DFT results

BLYP predicts that CuIr in P4/mmm, no. 123 (1/1 SL) has a resistivity times mean free path, ρλ (along c) of 5.828 10⁻¹⁶ Ω m².
GGA-PBE gives gamma-TiAl in P4/mmm (1 + 1 superlattice) a resistivity times mean free path, ρλ (along c) of 10.25 10⁻¹⁶ Ω m².
GGA-PBE gives HfZr in P-6m2, no. 187 (1/1 SL) a resistivity times mean free path, ρλ (along c) of 14.07 10⁻¹⁶ Ω m².
GGA-PBE gives AlAg in P4/nmm, no. 129 (2/2 SL) a resistivity times mean free path, ρλ (along c) of 12.61 10⁻¹⁶ Ω m².
GGA-PBEsol gives AgPb in P4/mmm, no. 123 (1/1 SL) a resistivity times mean free path, ρλ (along c) of 10.49 10⁻¹⁶ Ω m².
LDA gives bct Sn in I4/mmm, no. 139 a resistivity times mean free path, ρλ (along c) of 6.891 10⁻¹⁶ Ω m².